Computed values

When Rb3OsO6H2 (P21/m, no. 11) is calculated with DFT (r2SCAN), the number of 1s electrons per hydrogen atom in filled states is 0.3 and the band center ε_1s − E_VBM of occupied H states is -6.23 eV. We ran DFT (r2SCAN) on Au4PtPd3 (I4/mmm, no. 139) and found that its elastic tensor component C11 is 213 GPa, its elastic tensor component C12 is 157 GPa, its elastic tensor component C13 is 164 GPa, its elastic tensor component C33 is 211 GPa, its elastic tensor component C44 is 62.7 GPa and its elastic tensor component C66 is 53.0 GPa. We ran DFT (r2SCAN) on InZn3Pt4La2 (P-4m2, no. 115) and found that its ωp is 4.31 eV, its Fermi velocity vF (rms) is 5.54 ×10⁵ m/s, its product of resistivity and mean free path is 15.3 ×10⁻¹⁶ Ω m², its smallest principal plasma frequency is 3.85 eV, its maximum plasma frequency is 4.52 eV and its resistivity–mean free path product along the best axis is 13.7 ×10⁻¹⁶ Ω m². When Ni2Sc6Ge (Immm, no. 71) is calculated with DFT (r2SCAN), the ωp is 1.39 eV, the Fermi velocity vF (rms) is 1.63 ×10⁵ m/s, the product of resistivity and mean free path is 45.4 ×10⁻¹⁶ Ω m², the smallest principal plasma frequency is 1.27 eV, the maximum plasma frequency is 1.48 eV and the resistivity–mean free path product along the best axis is 41.2 ×10⁻¹⁶ Ω m². We ran r2SCAN shifted to the HSE06 gap on AuLi4NaO4 (C2/m, no. 12) and found that its long-wavelength limit of the optical refractive index n∞ is 1.91, its high-frequency dielectric constant ε∞ is 3.64, its n at 589 nm is 1.97, its birefringence Δn at long wavelengths is 0.345, its Δn(589 nm) is 0.399 and its Vd is 20. We ran DFT (r2SCAN) on FeMn2Cr (P4/mmm, no. 123) and found that its Cr 3d PDOS at EF (states/eV/Cr atom) is 0.24, its Mn 3d PDOS at EF (states/eV/Mn atom) is 0.19 and its Fe 3d PDOS at EF (states/eV/Fe atom) is 0.93. When Al2RuTi (F-43m, no. 216) is calculated with DFT (r2SCAN), the VB1–VB2 splitting is 0.00 eV. When CsRb5Br6 (C2/m) is calculated with r2SCAN+rVV10 shifted to the HSE06 gap, the direct absorption edge (α = 1 μm⁻¹) is 5.53 eV, the calculated energy difference ΔE (absorption onset minus band gap) is 0.02 eV, the direct absorption edge (α = 10 μm⁻¹) is 6.33 eV, the α_dir(589 nm) is 0.00 per μm and the ideal solar cell efficiency η (thickness L = 0.5 μm, direct absorption) is 0.0 %.